compound & space group & method & atomic volume [Å^3/atom] \\
\hline
Pb₄MgS₅ & R3m, rhombohedral & r²SCAN+rVV10 & 31 \\
Ti₃GeN₂ & P6₃/mmc, hexagonal & GGA-PBEsol & 11 \\